Calculations on a slab model of the (11-20) surface of TiAgIn (about 9 Å thick, with Mg for the outermost Ag) with DFT-HSE06 yield a near-Fermi-level density of states (DOS, window half-width ≈ 0.2 eV) of 0.300 states/eV per atom, a spin polarization around the Fermi energy of -1.82 % and a maximum site-projected spin moment of 1.498 μB.
Calculations on an ultrathin sheet of CaOCl (space group C2/m) (3 layers) with vdW-DF-C09 yield a computed direct gap Eg,dir of 2.851 eV.
With DFT-PBEsol, we obtain for the (100) facet of PuCu2Si2 (space group I4/mmm) (5.9 Å film) (remark: not the ground state) a near-Fermi-level density of states (DOS, window half-width ≈ 0.2 eV) of 1.986 states/eV per atom, a spin polarization around the Fermi energy of 78.26 % and a maximum site-projected spin moment of 5.136 μB.
Calculations on S substituting for O in La3ScO (space group R-3m) (1 in 7) with DFT (LDA) (remark: doubtful: it includes the strain energy of another functional's geometry) yield a substitutional energy of 2.98 eV.
With r²SCAN+rVV10, we obtain for an ultrathin sheet of Th2S2SeH2 (space group R-3m) (2 layers) a harmonic mean of the directional hole effective masses of 1.017 m_0.
Calculations on Sn4Ge4TeSSe6 (space group Pm) with SevenNet-l3i5 (machine-learned potential) yield a formation energy from the elements of -0.30 eV atom⁻¹.
With rev-vdW-DF2, we obtain for neutral V_Mo (site 1 of 2) in NbW3Mo2C3 (space group P3m1) (36-atom cell) a near-Fermi-level density of states (DOS, window half-width ≈ 0.4 eV) of 0.461 states/eV per atom.
Calculations on W2Ni3IrCo2 (space group Pm) with AM05 yield a computed Eg of 0.00 eV.
With DFT (LDA), we obtain for Cs2SnCl4Br2 (space group I4/mmm) a CBM effective mass of 0.53 m_0.
With DFT-HSE06, we obtain for a slab model of the (110) surface of MgTiCuIn (about 11 Å thick, with Sn for the outermost In) a near-Fermi-level density of states (DOS, window half-width ≈ 0.2 eV) of 0.356 states/eV per atom, a spin polarization around the Fermi energy of -16.70 % and a maximum site-projected spin moment of 1.167 μB.
Calculations on ordered In0.5Ga0.5Te0.25Se0.5S0.25 (space group Pm) with PBEsol+D3(BJ) yield a CBM effective mass of 0.14 m_0.
With r²SCAN+D3(BJ)-ATM, we obtain for the (100) facet of beryllium diphosphide (space group P2_1/c) (7.9 Å film) an electron affinity χ of 3.93 eV.